{"formula": "Cs2PdSe8", "sg": "I41/acd", "xc": "RPBE", "heat of formation [eV atom⁻¹]": -0.49}
{"formula": "beta-FeB", "xc": "AM05", "heat of formation [eV atom⁻¹]": -0.46, "experiment": "formation enthalpy = -71.2 kJ/mol, or -0.369 eV/atom (orthorhombic)"}
{"formula": "zincochromite (ZnCr2O4)", "xc": "HSE06", "heat of formation [eV atom⁻¹]": -2.21, "experiment": "formation enthalpy = -1548.1 kJ/mol (298 K)"}
{"formula": "filled skutterudite PrFe4P12", "xc": "r2SCAN+D4", "heat of formation [eV atom⁻¹]": -0.58}
{"formula": "trirutile CoSb2O6", "xc": "optB88-vdW", "heat of formation [eV atom⁻¹]": -1.41}
{"formula": "La4Ni3O10", "sg": "Cmce", "xc": "BLYP", "heat of formation [eV atom⁻¹]": -2.45}
{"formula": "Nd4InSbS9", "sg": "P43212", "xc": "r2SCAN+rVV10", "heat of formation [eV atom⁻¹]": -1.81}
{"formula": "KNb3O8", "sg": "Cmcm", "xc": "B3LYP", "heat of formation [eV atom⁻¹]": -2.92}
{"formula": "Heusler Ni2NbSn", "xc": "PBE+D3", "heat of formation [eV atom⁻¹]": -0.24}
{"formula": "AgBiP2S6", "sg": "P-1", "xc": "revPBE+D3", "heat of formation [eV atom⁻¹]": -0.33}
{"formula": "Cs2In2(Te4O10)(TeO3)2", "sg": "P-1", "xc": "r2SCAN+rVV10, corrected for spin-orbit coupling", "heat of formation [eV atom⁻¹]": -1.43}
{"formula": "γ-WO3", "xc": "PBE", "heat of formation [eV atom⁻¹]": -2.17, "experiment": "formation enthalpy = -200.84 kcal/mol (298 K, yellow form)"}
{"formula": "TiOBr", "sg": "Pmmn", "xc": "MS2", "heat of formation [eV atom⁻¹]": -2.30}
{"formula": "CaTaO2N", "sg": "Pmc21", "xc": "vdW-DF-cx", "heat of formation [eV atom⁻¹]": -2.56}
{"formula": "MnP-type CoP", "xc": "B3LYP", "heat of formation [eV atom⁻¹]": -0.24, "experiment": "formation enthalpy = -125.6 kJ/mol (298 K, relative to white phosphorus)"}
{"formula": "tetragonal BiOCl", "sg": "P4/nmm", "xc": "HSE06, corrected for spin-orbit coupling", "heat of formation [eV atom⁻¹]": -1.07, "experiment": "formation enthalpy = -369.35 kJ/mol (298 K)"}